At the r²SCAN+rVV10 level, AlAs3In2 (No. 119) shows a crystallographic density Dx of 5.09 g cm⁻³, an E_compound − E_competing phases of 13 meV per atom and a crystal binding energy relative to isolated atoms of 3.47 eV atom⁻¹.